{"formula": "protolysis CuI + HN(CH3)2 → Cu(N(CH3)2) + HI (gas phase)", "xc": "collision-limit rate theory on ωB97M-V//ωB97X-D3(BJ)", "remark": "this method missed its lab check on rates; no saddle was found, and the real rate may be far lower; the pair may be trapped as a complex", "log10 of an upper limit on the rate constant (cm³ molecule⁻¹ s⁻¹) at 100 °C in the high-pressure limit": -36.7, "log10 of an upper limit on the rate constant (cm³ molecule⁻¹ s⁻¹) at 200 °C in the high-pressure limit": -31.0, "log10 of an upper limit on the rate constant (cm³ molecule⁻¹ s⁻¹) at 300 °C in the high-pressure limit": -27.2, "log10 of an upper limit on the rate constant (cm³ molecule⁻¹ s⁻¹) at 400 °C in the high-pressure limit": -24.5}
{"formula": "porous organosilicate glass (SiCOH) with a CH3:Si ratio of 2:3 (Si27C18O45H54 model)", "case": "reaction Si-CH3 + CH3OH → Si-OCH3 + CH4 of one molecule with one Si-CH3 bond, unreacted molecule next to one representative bond, d(Si–C) = 1.84 Å, attacked Si bound to 3 O + 1 C, leaving C to 3 H + 1 Si, angles to the bond at C = 109°, 111°, 112°", "xc": "r2SCAN+rVV10", "remark": "the glass is a bond-switching model", "atoms-in-molecules (AIM) charge on the Si undergoing attack [e]": 3.15, "Bader charge on the leaving C atom [e]": -0.72, "Bader effective charge of the O atom originating from the molecule [e]": -1.18, "Bader charge of the transferred hydrogen [e]": 0.62}
{"formula": "aqueous cleavage of the Si-N bond of the silicon oxynitride cluster model Si(OSiH3)2(NH2)-NHSiH3 by HF2⁻ with NH4⁺", "case": "associative reaction path, 1 M etchant as a preformed complex, 3 added explicit waters", "xc": "ωB97M-V/SMD//B3LYP-D4", "remark": "this method missed its lab check; probably overstates the barrier, as another protonated group would leave first; ωB97M-V's Si-N barriers are far below those from measured etch rates", "maximum Gibbs energy rise from the reactants or any minimum to a later transition state at 25 °C [kJ/mol]": 31.9, "log10 of the Eyring rate constant per bond (s⁻¹) at 25 °C and 1 M preassociated etchant": 7.2}
{"formula": "first transition state in the aqueous cleavage of the Ge-Ge bond of Ge(GeH3)(OH)F-GeH3 (a cluster model of germanium) by HF", "case": "3 further explicit waters, etchant at 1 mol/L, associative path; at this point: Ge-F forms and H transfer", "xc": "B3LYP-D4/C-PCM", "Ge-Ge bond distance (bond to the leaving group) [Å]": 2.443, "magnitude of the imaginary wavenumber [1/cm]": 127, "forming Ge–F bond distance [Å]": 2.438, "angle between the forming bond and the leaving-group bond [deg]": 79}